Task: estimate the HSE06 result for InGaAl4As6 [Cm, no. 8] (remark: doubtful: it includes the strain energy of another functional's geometry).
Answer: mixing energy relative to InAl2As3 and GaAl2As3 in the Imm2 structure 3.368 meV/atom